Simulation summary

- tetragonal CaSrBa2 [P4mm]: HISS+SOC theoretical electronic band gap 0.00 eV
- hexagonal Ag2Pd3Y3 [P63/mcm]: DFT (PBEsol) lattice constant a 8.302 Å, cell parameter along the c axis 5.545 Å, mass per unit volume 8.045 g/cm^3, average nearest-neighbour interatomic distance 2.787 Å, closest atom–atom distance 2.772 Å
- Y5Sc3C2N2S4 [Cm]: r²SCAN+D3(BJ) formation enthalpy -1.93 eV per atom
- (001)-oriented orthorhombic InMgCa3 surface [Cmcm], 10.9 Å film: mBEEF work function φ 3.13 eV
- AcFBrI, O(F) in a sheet, 1 in 9: SOGGA (remark: doubtful: it includes the strain energy of another functional's geometry) substitutional energy 2.83 eV
- tetragonal Ni4Pd5Co4 [I4/m]: r2SCAN meta-GGA density of states within about 0.4 eV of the Fermi energy 0.893 states/eV per atom, spin polarization near E_F -71.40 %, max. atomic spin moment m_s 2.086 μB
- (110)-oriented monoclinic MnLiF4 surface [P21/c], 8.5 Å film: WC max. atomic spin moment m_s 3.622 μB
- (010)-oriented monoclinic BiAgBaTe3 surface [P21/m], 4.5 Å film: HLE16 electron affinity 3.97 eV
- (100)-oriented triclinic Al4Zn4Ag3 surface [P-1], 9.4 Å film: r2SCAN meta-GGA average nearest-neighbour interatomic distance 2.621 Å, height difference between the highest and lowest nuclei in the film 8.255 Å, closest atom–atom distance 2.582 Å
- trigonal Th2NAsO [P3m1], neutral V(N), 30-atom cell: HSE06 hybrid DFT theoretical energy gap between occupied and unoccupied states 0.000 eV, total magnetic moment per cell 1 μB, max. atomic spin moment m_s 0.059 μB
- trigonal InSiS3 [P-31m]: PET-MAD-S 1.6+D3(BJ) (machine-learned potential) (remark: without LO-TO splitting) top zone-centre optical mode 611 cm^-1
- (100)-oriented tetragonal Hg2SeTe surface [P-4m2], 11.2 Å film: DFT-LDA (remark: doubtful: it includes the strain energy of another functional's geometry) E_surf 0.27 J/m²